Simulation summary

| Formula | Case | Functional | Remark | Result |
|---|---|---|---|---|
| amorphous GaF3 | ligand transfer F* + SiCl2(CH3)2 → Cl* + SiFCl(CH3)2, which hands Cl to a top Ga atom (originally bonded to 5 F), 1.39 nm² cell | r2SCAN+rVV10 | not checked against measurements; one site of one small amorphous model | adsorption energy before reaction (negative if bound) -0.67 eV; reaction energy (from the separated reactants to the separated products) -0.83 eV; reaction energy (from the separated reactants to the adsorbed products, before desorption) -1.24 eV; desorption energy of the gaseous product 0.41 eV |
| an O vacancy near the interface of Al2O3 on As-terminated GaAs(001) | 4.7 Å into the amorphous Al2O3 from interface 1, the upper As-terminated (001) face of GaAs against Al2O3, at a site bonded to 2 Al | HSE | one site in one model | net spin moment (charge state +2) 0.00 μB; shortest distance across the vacancy, Al-Al (charge state +2) 4.47 Å |
| amorphous Ga-Zn oxide (Ga:Zn = 2:1) | O atom (bonded to 2 Ga and 1 Zn; 3.92 Å from the defect) at interstitial H (charge -1; as H on metal; nearest metals Zn at 1.7 Å, Zn at 1.7 Å, Ga at 2.5 Å, Ga at 3.1 Å and Ga at 3.3 Å) | HSE06 on r2SCAN geometries | such values missed their lab check; a learned potential made the glass; usually not the lowest form at this charge; includes a lasting rearrangement of the glass | quadrupole coupling C_Q of ¹⁷O 5.76 MHz |
| hydroxylated monoclinic ZrO2(001) surface (7.5 bridging OH/nm²) | surface Zr atom (bonded to 6 O, and to N of the adsorbate; 1.0 Å below the adsorbate-free surface's top heavy atom) beside the adsorbed product of the step O-H* + Hf(NMe2)4 → O-Hf(NMe2)3* + HNMe2, adsorption density 0.93 nm⁻² | HSE06 ΔSCF on r2SCAN+rVV10 geometries | its lab check passed, but had no case like this; its calibration, in a metal, may not carry over; the product may have lower forms; less sure for a transition metal in a compound | core-level Zr 3d5/2 binding energy (from the vacuum level of the adsorbate-free surface, calibrated to one measured line) 186.54 eV |
| H2* → 2 H* step over Mo(110) with ethylcyclopentadienyl (EtCp) preadsorbed at 2.3 ligands/nm² | cell cross-section 1.75 nm^2 | rev-vdW-DF2 | this method missed its lab check on clean surfaces' barriers; an adsorbed state may be short-lived; it may split as it lands; the saddle has no imaginary mode on a rigid slab; the saddle is mainly another motion than the bond's breaking | activation barrier from the adsorbed reactant 0.01 eV |
| N-vacancy defect near the interface between Si3N4 and GaN(1-100) | distance to interface 2 = 5.2 Å, in a-Si3N4, Si coordination number 3 | HSE | one site in one model; one charge is only metastable; this method missed its lab check; includes rebonding | mass-weighted displacement ΔQ between the charge states (+1/-1) 17.5 amu^½ Å |
| Ir(acac)(CO)(ads) → Ir(acac)(ads) + CO(ads) on Ir(100) | acac: acetylacetonate | harmonic transition-state theory on optB88-vdW//rev-vdW-DF2 | the same calculation in rev-vdW-DF2 missed its lab check on barriers | log10 of the forward rate constant in s⁻¹ (200 °C) 9.7; log10 of the forward rate constant in s⁻¹ (300 °C) 10.2; log10 of the forward rate constant in s⁻¹ (400 °C) 10.6; log10 of the backward rate constant in s⁻¹ (300 °C, per site at unit coverages) 8.1 |
| α-cristobalite SiO2(101) with OSiMe3 and OH coverages of 2.4 and 2.4 nm⁻² | N atom (in a molecule with no bond to the surface; bonded to 2 N; accepting an H bond from O) of intact adsorbed benzotriazole, adsorption density 0.61 nm⁻² | PBEsol ΔSCF on r2SCAN+rVV10 geometries | not checked against measurements; one of several forms of this termination | core-level N 1s binding-energy shift (relative to N bonded to 2 N in gaseous benzotriazole) -0.61 eV |